Computed values

At the HSE level, rhombohedral Ra2BaTeO6 (R-3, No. 148) shows a calculated electronic band gap of 4.98 eV.
According to r²SCAN, vacancy-ordered double perovskite rubidium hexaiodoplatinate(IV) has a ρ_calc of 5.09 g cm⁻³, a decomposition energy ΔE_d (compound minus competing phases) of -51 meV atom⁻¹ and a cohesive energy (E_coh) of 2.56 eV atom⁻¹.
According to r2SCAN+rVV10, monoclinic CsAgF5 (P21, No. 4) has a volume per atom of 17.4 Å³/atom.
At the r²SCAN level, monoclinic Rb17Gd5O16 (Cm, No. 8) shows a volume per atom of 24.6 Å³/atom.